Calculated properties

* Ca2AuCu4As3 in P-4m2: HSE06 electronic density of states near the Fermi level (within about 0.4 eV) 0.234 states/eV per atom
* monoclinic GaB2P3 in Cm, point defect As_P (site 2 of 6), 1/12 substitution: SOGGA computed energy of the lowest unoccupied state relative to the highest occupied state 0.190 eV
* trigonal AuSnAs(11-20) slab in P3m1, 7.8 Å slab: PBEsol electronic density of states near the Fermi level (within about 0.2 eV) 0.458 states/eV per atom
* cubic Rb3CrH6 in Fm-3m, point defect Sr_Rb (12-fold site), 1/12 substitution: MS0 maximum site-projected spin moment 2.770 μ_B
* orthorhombic Cd4HgSeTe4(010) slab in Imm2, 11.4 Å slab: PET-MAD-S 1.6+D3(BJ) (machine-learned potential) surface energy σ 0.42 J/m²
* Zn2SnAs3 in Cc, (010) surface, 12.2 Å film: LDA (remark: doubtful: it includes the strain energy of another functional's geometry) surface energy σ 0.80 J/m²
* cubic TaNbMoRh in F-43m, point defect Ir_Rh, 1/8 substitution: LDA (remark: doubtful: it includes the strain energy of another functional's geometry) substitution energy -0.32 eV
* tetragonal Ba2AuSb in P4/mmm, point defect Sb_i^{0}, 32-atom supercell: PBEsol largest host-atom relaxation distance 0.718 Å
* monoclinic MgCdZn2Se4 in Cm, point defect P_Se (next to 1 Cd, 1 Mg and 2 Zn), 1/16 substitution: r2SCAN lattice parameter a 13.67 Å, length of lattice vector b 4.112 Å, cell parameter along the c axis 7.169 Å, average bond length at the dopant site (4 nearest neighbors) 2.409 Å, volume change per atom -0.716 %
* hexagonal LaAgPb(11-20) slab in P6_3mc, 9.7 Å slab: HISS+SOC work function 3.48 eV
* hexagonal Sr2NiCuAs2 in P-6m2, point defect Cu_As^{0} (next to 3 Ni), 24-atom supercell: MS2 (remark: doubtful) electronic density of states near the Fermi level (within about 0.4 eV) 0.380 states/eV per atom
* rhombohedral Cd4S3Te(11-20) slab in R3m, 8.5 Å slab: HISS+SOC E_vac − E_CBM 3.82 eV
* tetragonal Ca8As5Se in I-4, point defect v_Ca^{0} (site 1 of 2), 28-atom supercell: r2SCAN mean outward NN displacement Δr around the defect -0.014 Å, largest host-atom relaxation distance 1.252 Å
* tetragonal Ti2Pd2AlSb(110) slab in I-42d, 8.5 Å slab: r2SCAN work function 4.12 eV
* orthorhombic ZnVO3 in Cmcm, point defect Cl_O (4-fold site), 1/18 substitution: PBEsol total magnetic moment per cell 6.95 μ_B, maximum site-projected spin moment 0.998 μ_B
* CrPdP, (10-10)-cut slab, ~11 Å thick, outermost Cr replaced by W: v2-sregTM work function 4.61 eV
* Ag4Al3GaS8 in C2: rMS-RPBEl (remark: doubtful: it includes the strain energy of another functional's geometry) formation energy from the elements -0.63 eV atom⁻¹
* tetragonal CdCoO2 in P4/mmm: AM05 electronic density of states near the Fermi level (within about 0.4 eV) 0.901 states/eV per atom, spin polarization near the Fermi level -92.52 %, maximum site-projected spin moment 2.542 μ_B
* tetragonal CaCu2GeSe4 in I-42m: LDA hole effective mass mh* harmonically averaged over directions 0.688 mₑ
* rhombohedral Be6NiZn in R-3m: HSE06 (remark: doubtful: it includes the strain energy of another functional's geometry) formation energy from the elements -0.06 eV atom⁻¹
* rhombohedral calcium zirconate in R-3: PBEsol frequency of the lowest Γ-point optical mode (negative values denote imaginary frequencies) 159.4 cm-1
* orthorhombic MgZr3(100) slab in Pmmn, 10.3 Å slab: r2SCAN mean distance to the closest neighbouring atom 3.001 Å, extent of the slab's atomic coordinates along the surface normal 7.873 Å, shortest interatomic distance 2.901 Å
* cubic AuAg3In8 in Pm-3m: SevenNet-0 (machine-learned potential) (remark: without LO-TO splitting) highest Γ-point phonon frequency 128 cm-1
* trigonal Mg2Pd3Sn(10-10) slab in P-3m1, 3.9 Å slab: r2SCAN (remark: doubtful) electronic density of states near the Fermi level (within about 0.2 eV) 0.324 states/eV per atom